Simulation summary

At the r2SCAN meta-GGA level, SrMn3O4 (strontium manganese oxide) (I-42m, No. 121) shows a density of 4.88 g/cm³, an energy above competing phases of 77 meV/atom and a cohesive energy of 4.97 eV/atom.